DFT results

optB88-vdW//r2SCAN+rVV10 predicts that the reaction Ru(tmm)(CO)3 → Ru(tmm)(CO)2* + CO* (Ru(tmm)(CO)3 = tricarbonyl(trimethylenemethane)ruthenium) at a full inhibitor layer of trimethoxy(propyl)silane (bound by Si(nPr)(OMe)3 → SiC6H15O3* + ½ H2; 1.9 per nm²) on bare ruthenium(0001) (surface cell area 1.57 nm²) (remark: not checked against measurements; the inhibitors move aside, over an unknown barrier) has a reaction energy (from the separated reactants to the adsorbed products) of -1.45 eV.
rev-vdW-DF2 gives MoOBr₂* → MoBr₂* + O* on Mo(321) (remark: this method puts whole depositions too far uphill; a pose with a barely broken bond is lower) a reaction energy (each species adsorbed separately) of -0.61 eV.